Computed values

| crystal | space group | case | functional | remark | substitution energy [eV] |
|---|---|---|---|---|---|
| In₃Pt₂ | P-3m1, No. 164 | palladium replacing platinum (Pd_Pt), site fraction 1/18 | vdW-DF3-opt1 | doubtful: it includes the strain energy of another functional's geometry | 0.0 |
| pentatantalum trisilicide (Ta₅Si₃) | Fmmm, No. 69 | copper replacing silicon (Cu_Si) (10-fold site), site fraction 1/12 | DFT-r2SCAN | - | 1.5 |
| InZnAsSe | R3m, No. 160 | cadmium replacing zinc (Cd_Zn), site fraction 1/7 | DFT (LDA) | doubtful: it includes the strain energy of another functional's geometry | 0.1 |
| aluminum diboride (AlB₂) | P6/mmm, No. 191 | zirconium replacing aluminum (Zr_Al), site fraction 1/18 | DFT-r2SCAN | doubtful | -1.9 |
| magnesium peroxide (MgO₂) | Pa-3, No. 205 | phosphorus replacing magnesium (P_Mg), site fraction 1/8 | GAM | - | 4.3 |
| Fe3Al | P4/mmm | Mo substituting for Fe (next to 4 Al and 10 Fe), 1 in 24 | DFT-PBEsol | - | 0.5 |
| tetragonal perovskite lead titanate | - | lithium replacing titanium (Li_Ti), site fraction 1/6 | DFT (LDA) | doubtful: it includes the strain energy of another functional's geometry | 8.4 |
| PdHfSi | Pnma, No. 62 | bismuth replacing silicon (Bi_Si), site fraction 1/8 | DFT-HSE06 | doubtful: it includes the strain energy of another functional's geometry | 2.4 |
| Au₂Nb₃ | I4/mmm, No. 139 | vanadium replacing niobium (next to 2 Au and 12 Nb), site fraction 1/15 | rev-vdW-DF2 | doubtful: it includes the strain energy of another functional's geometry | 0.3 |
| epsilon-Al₈Fe₅ | - | nickel replacing iron (Ni_Fe) (12-fold site), site fraction 1/10 | r²SCAN+rVV10 | - | -0.4 |
| AuBe₁₂ | I4/mmm, No. 139 | copper replacing gold (Cu_Au), site fraction 1/4 | r²SCAN-L | doubtful: it includes the strain energy of another functional's geometry | 0.0 |
| RuMoTaTi | F-43m, No. 216 | hafnium replacing tantalum (Hf_Ta), site fraction 1/8 | DFT-HSE06 | - | 0.5 |
| HgCd₅MgTe₇ | P1, No. 1 | iodine replacing tellurium (I_Te) (site 5 of 7), site fraction 1/14 | DFT (LDA) | doubtful: it includes the strain energy of another functional's geometry | 0.4 |
| V₃B₂ | P4/mbm, No. 127 | indium replacing vanadium (In_V) (6-fold site), site fraction 1/18 | DFT-PBEsol | - | 5.0 |
| Zn₄Cu₃Ru | P4/mmm, No. 123 | aluminum replacing zinc (Al_Zn), site fraction 1/16 | rev-vdW-DF2 | doubtful: it includes the strain energy of another functional's geometry | -0.4 |
| Nb3CN2 | P21 | H substituting for N (site 1 of 2), 1 in 8 | PET-MAD-S 1.6 (machine-learned potential) | - | 2.2 |
| Ga₅In₂Sb₇ | Cm, No. 8 | silicon replacing antimony (Si_Sb) (site 3 of 7), site fraction 1/21 | DFT-HSE06 | doubtful | 1.1 |
| Ag₂ScSr | P4/mmm, No. 123 | magnesium replacing silver (Mg_Ag), site fraction 1/16 | DFT-r2SCAN | - | 0.6 |
| CuAgSr₆ | P-31c, No. 163 | platinum replacing silver (Pt_Ag), site fraction 1/4 | PET-OMAD-S (machine-learned potential) | - | -1.7 |
| hexagonal GST-147 | P-3m1, No. 164 | carbon replacing germanium (C_Ge), site fraction 1/4 | DFT-HSE06 | doubtful: it includes the strain energy of another functional's geometry | 4.5 |
| Mo₃K₂As₃ | P-6m2, No. 187 | tantalum replacing molybdenum (Ta_Mo) (site 2 of 2), site fraction 1/12 | DFT-PBEsol | - | 0.1 |
| scandium oxybromide (ScOBr) | - | lutetium replacing scandium (Lu_Sc) in a sheet, site fraction 1/8 | MACE-MPA-0+D3(BJ) (machine-learned potential) | - | -0.6 |
| Ge₅Si | P2₁, No. 4 | tin replacing germanium (Sn_Ge) (site 2 of 5), site fraction 1/20 | optB88-vdW | doubtful: it includes the strain energy of another functional's geometry | 0.3 |
| AlPdFeHf | I-4m2, No. 119 | cadmium replacing aluminum (Cd_Al), site fraction 1/8 | DFT-PBEsol | - | 1.3 |
| SnHgCa₂ | Fm-3m, No. 225 | cadmium replacing mercury (Cd_Hg), site fraction 1/8 | DFT-HSE06 | - | 0.5 |
| Mn5Si3-type Y₅Si₃ | - | platinum replacing silicon (Pt_Si), site fraction 1/12 | DFT-r2SCAN | - | -0.3 |
| LuSbI₆ | C2, No. 5 | bromine replacing iodine (Br_I) (site 3 of 3), site fraction 1/24 | r²SCAN+D3(BJ)-ATM | - | -0.4 |
| ordered GaP₀.₅As₀.₂₅Sb₀.₂₅ | P222₁, No. 17 | tin replacing arsenic (Sn_As), site fraction 1/4 | DFT (LDA) | doubtful: it includes the strain energy of another functional's geometry | 1.5 |
| AlTi₃C | Pm-3m, No. 221 | lead replacing aluminum (Pb_Al), site fraction 1/8 | DFT-HSE06 | - | 0.9 |
| ruthenium tetracarbonyl (RuC₄O₄) | Ibam, No. 72 | phosphorus replacing oxygen (P_O) (site 1 of 2), site fraction 1/16 | MS-PBEl | doubtful: it includes the strain energy of another functional's geometry | 4.7 |
| Sc4Pt2Zn | R-3m | Ti substituting for Sc (11-fold site), 1 in 16 | DFT-r2SCAN | - | 1.0 |
| Bi₃Sb₃Se₂Te₇ | P3m1, No. 156 | bromine replacing tellurium (Br_Te) (site 7 of 7), site fraction 1/21 | rVV10 | - | -0.9 |